{"formula": "Fe3CoPt4Ni4", "sg": "Pmm2", "case": "+2% [100] uniaxial strain, lateral dimensions fixed", "xc": "PBE", "mean distance to the nearest neighbour [Å]": 2.588, "shortest distance from Fe to its first shell of neighbours [Å]": 2.515, "longest distance from Fe to its first shell of neighbours [Å]": 2.745}
{"formula": "ZrTaCu2", "sg": "P4mm", "case": "biaxially strained by +3% in the (001) plane", "xc": "PBEsol", "lattice constant a [Å]": 4.587, "lattice constant c [Å]": 9.025, "density [g/cm³]": 10.47, "mean distance to the nearest neighbour [Å]": 2.703, "shortest distance from Cu to its first shell of neighbours [Å]": 2.650, "longest distance from Cu to its first shell of neighbours [Å]": 3.297}